Simulation summary

r²SCAN+rVV10 run on K8Pb3HgCl16 (potassium lead mercury chloride) in C2/m finished: density = 3.37 g/cm³, energy relative to competing phases = 13 meV/atom, E_coh = 3.25 eV/atom
r²SCAN+rVV10 run on CaBi2O4 in C2/m finished: density = 7.33 g/cm³, energy relative to competing phases = 24 meV/atom, E_coh = 4.57 eV/atom
r2SCAN run on Co-Ni compound Co3Ni4 in I4/mmm finished: density = 9.22 g/cm³, energy relative to competing phases = 19 meV/atom, E_coh = 4.69 eV/atom, density of states at the Fermi level = 0.88 per eV per atom
r²SCAN+rVV10 run on Y3Pd4Ga7 in C2/m, no spin finished: density = 7.81 g/cm³, E_coh = 4.52 eV/atom, density of states at the Fermi level = 0.464 per eV per atom
r2SCAN run on HfTiTc in Imma finished: density = 10.30 g/cm³, energy relative to competing phases = 45 meV/atom, E_coh = 6.15 eV/atom, density of states at the Fermi level = 0.97 per eV per atom
r2SCAN run on O11 Sb4 Ta2 in P-1 finished: density = 6.78 g/cm³, energy relative to competing phases = 42 meV/atom, E_coh = 5.45 eV/atom
r2SCAN run on Mo-Al compound MoAl in P4/nmm finished: density = 6.70 g/cm³, energy relative to competing phases = 67 meV/atom, E_coh = 4.86 eV/atom, density of states at the Fermi level = 0.43 per eV per atom
r2SCAN run on Gd-Mg-Ru compound GdMg2Ru in Cmcm finished: density = 5.92 g/cm³, energy relative to competing phases = 35 meV/atom, E_coh = 3.57 eV/atom, density of states at the Fermi level = 0.58 per eV per atom
r2SCAN run on Sc2O in P-3m1, no spin finished: density = 3.76 g/cm³, E_coh = 5.72 eV/atom, density of states at the Fermi level = 0.891 per eV per atom
r²SCAN+rVV10 run on Mg2 S2 Se1 Zn1 in Cmc2_1 finished: density = 3.16 g/cm³, energy relative to competing phases = 55 meV/atom, E_coh = 3.72 eV/atom
r2SCAN run on Ba3 Li1 O20 Sc1 Si4 Te1 Zn4 in C2 finished: density = 4.69 g/cm³, energy relative to competing phases = 0 meV/atom, E_coh = 5.45 eV/atom
r²SCAN+rVV10 run on Ca1 K2 O6 Se2 in R-3 finished: density = 3.46 g/cm³, E_coh = 4.27 eV/atom
r2SCAN run on Ca-Pd-Cu compound Ca3Pd2Cu in Pnma finished: density = 4.66 g/cm³, energy relative to competing phases = 29 meV/atom, E_coh = 3.56 eV/atom, density of states at the Fermi level = 0.49 per eV per atom
r2SCAN run on Cu-Au compound Cu5Au3 in Cmmm finished: density = 13.63 g/cm³, energy relative to competing phases = 9 meV/atom, E_coh = 3.76 eV/atom, density of states at the Fermi level = 0.27 per eV per atom
r2SCAN run on hübnerite (MnWO4) finished: density = 7.35 g/cm³, energy relative to competing phases = -87 meV/atom, E_coh = 6.06 eV/atom; vs lab value: density 7 g/cm³ (huebnerite)
r2SCAN run on Zr2As3Se in P4/nmm finished: density = 6.88 g/cm³, energy relative to competing phases = 48 meV/atom, E_coh = 4.82 eV/atom, density of states at the Fermi level = 0.32 per eV per atom
r2SCAN run on Ba3CaNb2O9 in P-3m1 finished: density = 5.87 g/cm³, energy relative to competing phases = -57 meV/atom, E_coh = 6.36 eV/atom
r2SCAN run on Np-Rh compound NpRh3 in Pm-3m finished: density = 13.95 g/cm³, energy relative to competing phases = -90 meV/atom, E_coh = 5.73 eV/atom, density of states at the Fermi level = 1.08 per eV per atom
r2SCAN run on Ni-Ga compound Ni13Ga9 in C2/m finished: density = 8.79 g/cm³, energy relative to competing phases = -5 meV/atom, E_coh = 4.27 eV/atom, density of states at the Fermi level = 0.45 per eV per atom
r2SCAN run on KCd4As3 (potassium cadmium arsenide) in R-3m finished: density = 5.61 g/cm³, energy relative to competing phases = -26 meV/atom, E_coh = 2.07 eV/atom, density of states at the Fermi level = 0.01 per eV per atom
r2SCAN run on Y-Au-Sn compound Y2AuSn in Amm2 finished: density = 7.87 g/cm³, energy relative to competing phases = 17 meV/atom, E_coh = 4.64 eV/atom, density of states at the Fermi level = 0.35 per eV per atom
r2SCAN run on B1 Ga3 In28 O48 in P1, spin-restricted finished: density = 6.85 g/cm³, E_coh = 4.57 eV/atom
r2SCAN run on pyrochlore iridate Nd2Ir2O7, spin-restricted finished: density = 9.31 g/cm³, density of states at the Fermi level = 0.532 per eV per atom
r²SCAN+rVV10 run on Sr3MoO6 in R-3 finished: density = 5.14 g/cm³, energy relative to competing phases = 39 meV/atom, E_coh = 5.79 eV/atom
r²SCAN+rVV10 run on K2Mg(CO3)2 in R-3m finished: density = 2.88 g/cm³, energy relative to competing phases = -15 meV/atom, E_coh = 5.38 eV/atom; vs lab value: density 2.671 g/cm³ (single crystal)
r²SCANh run on Ag24 P23 Re1 S24 in P1 finished: density = 4.74 g/cm³, energy relative to competing phases = 98 meV/atom
PBEsol run on Tb16WP15 in Im-3m finished: density = 7.39 g/cm³, energy relative to competing phases = 172 meV/atom, density of states at the Fermi level = 0.21 per eV per atom
r2SCAN run on Er-Rh-Ga compound Er2Rh3Ga5 in Ibam finished: density = 9.48 g/cm³, energy relative to competing phases = -20 meV/atom, density of states at the Fermi level = 0.36 per eV per atom
r2SCAN run on Sr11CdV24O72 (strontium cadmium vanadium oxide) in Pm finished: density = 4.29 g/cm³, energy relative to competing phases = 5 meV/atom, E_coh = 5.90 eV/atom
r2SCAN run on Zr3InC (zirconium indium carbide) in Cmcm finished: density = 6.94 g/cm³, energy relative to competing phases = -11 meV/atom, E_coh = 6.09 eV/atom, density of states at the Fermi level = 0.61 per eV per atom
r²SCAN+rVV10 run on K3Tl3Bi2 in Cmcm finished: density = 6.48 g/cm³, energy relative to competing phases = 6 meV/atom, E_coh = 2.18 eV/atom, density of states at the Fermi level = 0.26 per eV per atom
r2SCAN run on As1 Ge3 La2 Ni4 in P4mm finished: density = 7.74 g/cm³, energy relative to competing phases = 43 meV/atom, E_coh = 4.86 eV/atom, density of states at the Fermi level = 0.65 per eV per atom